Calculated properties

* α-cristobalite SiO2(101) with OSiMe3 and OH coverages of 2.4 and 2.4 nm⁻², C atom (in C5H10O2; bonded to 2 O and C, and to C of the surface) of reacted tBuCOOH (turned into C6H13O2 (with CH3 from the slab, on Si)), coverage 0.61 per nm²: PBEsol ΔSCF on r2SCAN+rVV10 geometries (remark: its lab check passed, but had no case like this; one of several forms of this termination; other products may be lower) C 1s binding energy (referenced to the vacuum level of the adsorbate-free surface, calibrated to one measured line) 292.97 eV